According to r2SCAN + T-matrix and Boltzmann transport, a Mg dopant on a Si site in 3C-silicon carbide [F-43m] (charge -2, no free-carrier scattering, 1e20 defects/cm³) (remark: this method missed its lab check on dopants that give free carriers; the defect's scattering is probably a little low; may not be converged in the phonon mesh) has a κ_L at 200 K of 568 W/m·K, a κ_L at 400 K of 247 W/m·K and a κ_L at 600 K of 162 W/m·K.
According to HSE06 (partly with r2SCAN force constants) + T-matrix and Boltzmann transport, a Li dopant on an In site in zinc-blende indium(III) arsenide [F-43m] (charge -2, no free-carrier scattering, 1e20 defects/cm³) (remark: the same calculation in r2SCAN missed its lab check on dopants that give free carriers; the defect's scattering is probably a little low; the change in the bonds probably reaches beyond the atoms calculated) has a κ_L at 200 K of 18.9 W/m·K, a κ_L at 400 K of 11.1 W/m·K and a κ_L at 600 K of 7.81 W/m·K.
At the HSE06 (partly with r2SCAN force constants) + T-matrix and Boltzmann transport level, substitutional H in carbon [Fd-3m] (neutral, 1 unpaired electron, H relaxed off the site, 1e20 defects/cm³) (remark: the same calculation in r2SCAN missed its lab check; leaves out scattering by the defect's spin or reorientation; from a small supercell, whose images affect the defect strongly) shows a κ_L at 200 K of 1480 W/m·K, a κ_L at 400 K of 593 W/m·K and a κ_L at 600 K of 479 W/m·K.
According to r2SCAN + T-matrix and Boltzmann transport, an As dopant on a Si site in β-silicon nitride [P63/m] (charge -1, As relaxed off the site, like an interstitial beside a vacancy, no free-carrier scattering, 1e20 defects/cm³, averaged over directions) (remark: this method missed its lab check on dopants that give free carriers; the defect's scattering is probably a little low; may not be converged in the phonon mesh; this method makes the pure crystal's conductivity far too high) has a κ_L at 200 K of 118 W/m·K, a κ_L at 400 K of 65.0 W/m·K and a κ_L at 600 K of 47.0 W/m·K.
At the PBEsol (partly with r2SCAN force constants) + T-matrix and Boltzmann transport level, a B dopant on an O site in magnesia [Fm-3m] (charge +3, B relaxed off the site, like an interstitial beside a vacancy, no free-carrier scattering, 1e20 defects/cm³) (remark: the same calculation in r2SCAN missed its lab check on dopants that give free carriers; the defect's scattering is probably a little low) shows a κ_L at 200 K of 47.7 W/m·K, a κ_L at 400 K of 27.2 W/m·K and a κ_L at 600 K of 18.9 W/m·K.
At the r2SCAN + T-matrix and Boltzmann transport level, C on B's site in cubic BAs [F-43m] (neutral, 1 unpaired electron, 1e20 defects/cm³) (remark: this method missed its lab check; leaves out scattering by the defect's spin or reorientation; rough, as its electronic state depends on the k-points; sensitive to a small gap between the defect's levels) shows a κ_L at 200 K of 299 W/m·K, a κ_L at 400 K of 191 W/m·K and a κ_L at 600 K of 149 W/m·K.
At the HSE06 (partly with r2SCAN force constants) + T-matrix and Boltzmann transport level, a Sb dopant on an Al site in zinc-blende aluminum arsenide (charge +2, no free-carrier scattering, 1e20 defects/cm³) (remark: the same calculation in r2SCAN missed its lab check on dopants that give free carriers; the defect's scattering is probably a little low; from a small supercell, whose images affect the defect strongly) shows a κ_L at 200 K of 48.8 W/m·K, a κ_L at 400 K of 29.3 W/m·K and a κ_L at 600 K of 21.5 W/m·K.
At the PBEsol (partly with r2SCAN force constants) + T-matrix and Boltzmann transport level, Cd on In's site in zinc-blende InP [F-43m] (charge -1, no free-carrier scattering, 1e20 defects/cm³) (remark: the same calculation in r2SCAN missed its lab check on dopants that give free carriers; the defect's scattering is probably a little low) shows a κ_L at 200 K of 59.6 W/m·K, a κ_L at 400 K of 27.3 W/m·K and a κ_L at 600 K of 16.2 W/m·K.
According to r2SCAN + T-matrix and Boltzmann transport, a W dopant on a Ga site in α-gallium(III) nitride (charge +3, no free-carrier scattering, 1e20 defects/cm³, averaged over directions) (remark: this method missed its lab check on dopants that give free carriers; the defect's scattering is probably a little low) has a κ_L at 200 K of 127 W/m·K, a κ_L at 400 K of 70.1 W/m·K and a κ_L at 600 K of 51.5 W/m·K.
At the PBEsol (partly with r2SCAN force constants) + T-matrix and Boltzmann transport level, a vacancy on the O sublattice of β-gallium(III) oxide (fourfold O site, neutral, 1e20 defects/cm³, averaged over directions) (remark: the same calculation in r2SCAN missed its lab check; a lower structure may have been missed; this charge state may not be the stable one) shows a κ_L at 200 K of 21.0 W/m·K, a κ_L at 400 K of 10.5 W/m·K and a κ_L at 600 K of 7.11 W/m·K.
According to HSE06 (partly with r2SCAN force constants) + T-matrix and Boltzmann transport, a Mo dopant on a Zn site in wurtzite zinc(II) oxide (charge +4, no free-carrier scattering, 1e20 defects/cm³, averaged over directions) (remark: the same calculation in r2SCAN missed its lab check on dopants that give free carriers; the defect's scattering is probably a little low; the change in the bonds probably reaches beyond the atoms calculated; rough, as an atom is too loosely held to be harmonic) has a κ_L at 200 K of 24.8 W/m·K, a κ_L at 400 K of 15.2 W/m·K and a κ_L at 600 K of 11.1 W/m·K.
At the PBEsol (partly with r2SCAN force constants) + T-matrix and Boltzmann transport level, As on B's site in BN [F-43m] (charge +2, no free-carrier scattering, 1e20 defects/cm³) (remark: the same calculation in r2SCAN missed its lab check on dopants that give free carriers; the defect's scattering is probably a little low; from a small supercell, whose images affect the defect strongly) shows a κ_L at 200 K of 517 W/m·K, a κ_L at 400 K of 313 W/m·K and a κ_L at 600 K of 265 W/m·K.
At the HSE06 (partly with r2SCAN force constants) + T-matrix and Boltzmann transport level, a Li dopant on a Zn site in indium gallium zinc oxide [R3m] (ordered model, charge -1, no free-carrier scattering, 1e20 defects/cm³, averaged over directions) (remark: the same calculation in r2SCAN missed its lab check on dopants that give free carriers; the defect's scattering is probably a little low; the real, disordered material conducts heat much less well) shows a κ_L at 200 K of 38.2 W/m·K, a κ_L at 400 K of 16.4 W/m·K and a κ_L at 600 K of 10.5 W/m·K.
According to PBEsol (partly with r2SCAN force constants) + T-matrix and Boltzmann transport, a P dopant on an O site in wurtzite beryllia (neutral, 1 unpaired electron, 1e20 defects/cm³, averaged over directions) (remark: the same calculation in r2SCAN missed its lab check; leaves out scattering by the defect's spin or reorientation; the change in the bonds probably reaches beyond the atoms calculated; from a small supercell, whose images affect the defect strongly; rough, as an atom is too loosely held to be harmonic) has a κ_L at 200 K of 133 W/m·K, a κ_L at 400 K of 110 W/m·K and a κ_L at 600 K of 84.4 W/m·K.
According to PBEsol (partly with r2SCAN force constants) + T-matrix and Boltzmann transport, substitutional As in diamond-cubic germanium (charge +1, no free-carrier scattering, 1e20 defects/cm³) (remark: the same calculation in r2SCAN missed its lab check on dopants that give free carriers; the host's gap nearly or wholly closes in this functional) has a κ_L at 200 K of 75.6 W/m·K, a κ_L at 400 K of 35.0 W/m·K and a κ_L at 600 K of 21.9 W/m·K.
According to PBEsol (partly with r2SCAN force constants) + T-matrix and Boltzmann transport, an interstitial F atom in sapphire (aluminum oxide) (charge -1, no free-carrier scattering, 1e20 defects/cm³, averaged over directions) (remark: the same calculation in r2SCAN missed its lab check on dopants that give free carriers; the defect's scattering is probably a little low) has a κ_L at 200 K of 53.2 W/m·K, a κ_L at 400 K of 22.1 W/m·K and a κ_L at 600 K of 14.6 W/m·K.
At the r2SCAN + T-matrix and Boltzmann transport level, an interstitial Zn atom in w-aluminum nitride (charge +2, no free-carrier scattering, 1e20 defects/cm³, averaged over directions) (remark: this method missed its lab check on dopants that give free carriers; the defect's scattering is probably a little low) shows a κ_L at 200 K of 170 W/m·K, a κ_L at 400 K of 97.5 W/m·K and a κ_L at 600 K of 71.9 W/m·K.
At the r2SCAN + T-matrix and Boltzmann transport level, a F dopant on an O site in baddeleyite-type hafnia (threefold O site, charge +1, no free-carrier scattering, 1e20 defects/cm³, averaged over directions) (remark: this method missed its lab check on dopants that give free carriers; the defect's scattering is probably a little low; the host's anharmonic force constants fit less well than usual) shows a κ_L at 200 K of 20.2 W/m·K, a κ_L at 400 K of 9.22 W/m·K and a κ_L at 600 K of 6.19 W/m·K.
According to PBEsol (partly with r2SCAN force constants) + T-matrix and Boltzmann transport, an interstitial F atom in zinc-blende Ge0.5Si0.5 (ordered model, charge -1, no free-carrier scattering, 1e20 defects/cm³) (remark: the same calculation in r2SCAN missed its lab check on dopants that give free carriers; the real, disordered material conducts heat much less well) has a κ_L at 200 K of 108 W/m·K, a κ_L at 400 K of 56.3 W/m·K and a κ_L at 600 K of 38.3 W/m·K.
At the PBEsol (partly with r2SCAN force constants) + T-matrix and Boltzmann transport level, a Re dopant on a Ga site in zinc-blende gallium(III) arsenide [F-43m] (neutral, 1e20 defects/cm³) (remark: the same calculation in r2SCAN missed its lab check; from a small supercell, whose images affect the defect strongly) shows a κ_L at 200 K of 34.0 W/m·K, a κ_L at 400 K of 18.5 W/m·K and a κ_L at 600 K of 12.6 W/m·K.
At the PBEsol (partly with r2SCAN force constants) + T-matrix and Boltzmann transport level, a Co dopant on a Ga site in zinc-blende gallium(III) phosphide (charge -1, 3 unpaired electrons, no free-carrier scattering, 1e20 defects/cm³) (remark: the same calculation in r2SCAN missed its lab check on dopants that give free carriers; the defect's scattering is probably a little low; leaves out scattering by the defect's spin or reorientation; the change in the bonds probably reaches beyond the atoms calculated) shows a κ_L at 200 K of 121 W/m·K, a κ_L at 400 K of 55.3 W/m·K and a κ_L at 600 K of 34.0 W/m·K.
According to HSE06 (partly with r2SCAN force constants) + T-matrix and Boltzmann transport, substitutional Se in silicon-I (charge +1, 1 unpaired electron, no free-carrier scattering, 1e20 defects/cm³) (remark: the same calculation in r2SCAN missed its lab check on dopants that give free carriers; leaves out scattering by the defect's spin or reorientation; from a small supercell, whose images affect the defect strongly) has a κ_L at 200 K of 110 W/m·K, a κ_L at 400 K of 60.4 W/m·K and a κ_L at 600 K of 43.0 W/m·K.
At the HSE06 (partly with r2SCAN force constants) + T-matrix and Boltzmann transport level, a C dopant on an Al site in zinc-blende aluminium phosphide (charge +1, no free-carrier scattering, 1e20 defects/cm³) (remark: the same calculation in r2SCAN missed its lab check on dopants that give free carriers; the defect's scattering is probably a little low) shows a κ_L at 200 K of 97.2 W/m·K, a κ_L at 400 K of 48.1 W/m·K and a κ_L at 600 K of 32.9 W/m·K.